First-principles data

* Sc₂CoCuSn₂ (Pmc2₁, orthorhombic), (102) slab: r²SCAN+rVV10 surface energy γ 1.49 J m⁻²
* Cr4SnSe8 (F-43m): DFT-r2SCAN (remark: the magnetic order is undecided) magnetization M 0.92 μB per atom